We ran r2SCAN on amorphous Hf72La18Al10 oxide (remark: a learned potential made the glass) and found that its static dielectric constant is 19.0. We ran r2SCAN on a-(SnO₂)₀.₈₅₁(In₂O₃)₀.₀₆₄(SiO₂)₀.₀₈₅ (remark: a learned potential made the glass) and found that its static dielectric constant is 14.0. When a-(ZrO₂)₀.₅₀₈(TiO₂)₀.₂₆₉(SiO₂)₀.₁₈₇(Y₂O₃)₀.₀₃₆ is calculated with r2SCAN (remark: a learned potential made the glass), the static dielectric constant is 18.3. When a-(Bi₂O₃)₀.₄₃₉(PbO)₀.₅₆₁ is calculated with r2SCAN (remark: a learned potential made the glass), the static dielectric constant is 23.6. We ran r2SCAN on a-(B₂O₃)₀.₇(Na₂O)₀.₃ (remark: a learned potential made the glass) and found that its static dielectric constant is 5.38. When a-(HfO₂)₀.₄₈₈(ZrO₂)₀.₃₄₉(La₂O₃)₀.₁₆₃ is calculated with r2SCAN (remark: a learned potential made the glass), the static dielectric constant is 21.5. We ran r2SCAN on a-(HfO₂)₀.₇₄(SiO₂)₀.₂₆ (remark: a learned potential made the glass) and found that its static dielectric constant is 14.0. We ran r2SCAN on a-(Ta₂O₅)₀.₄₄₃(PbO)₀.₄₇₃(Al₂O₃)₀.₀₈₄ (remark: a learned potential made the glass) and found that its static dielectric constant is 17.5. When a-(HfO₂)₀.₇(MgO)₀.₃ is calculated with r2SCAN (remark: a learned potential made the glass), the static dielectric constant is 16.9. When a-Si₀.₉₂Zr₀.₀₈O₁.₅₃N₀.₃₁₃ is calculated with r2SCAN (remark: a learned potential made the glass), the static dielectric constant is 5.36. When a-Si₂₆Te₁₂Se₆₂ is calculated with r2SCAN (remark: a learned potential made the glass), the static dielectric constant is 7.13. We ran r2SCAN on a-Si₀.₆₁La₀.₃₄Al₀.₀₅O₁.₃₃₅N₀.₃₁₃ (remark: a learned potential made the glass) and found that its static dielectric constant is 12.4. We ran r2SCAN on a-(Al₂O₃)₀.₂₈₉(Ta₂O₅)₀.₂₇₃(HfO₂)₀.₄₃₈ (remark: a learned potential made the glass) and found that its static dielectric constant is 14.1. When a-(Ta₂O₅)₀.₅₇(Ga₂O₃)₀.₃₄(La₂O₃)₀.₀₉ is calculated with r2SCAN (remark: a learned potential made the glass), the static dielectric constant is 14.9. When a-Si₀.₅₃Mg₀.₃₉La₀.₀₈O₁.₂₄₁N₀.₂₁₉ is calculated with r2SCAN (remark: a learned potential made the glass), the static dielectric constant is 9.02. When amorphous Y47Al31Hf22 oxide is calculated with r2SCAN (remark: a learned potential made the glass), the static dielectric constant is 15.7.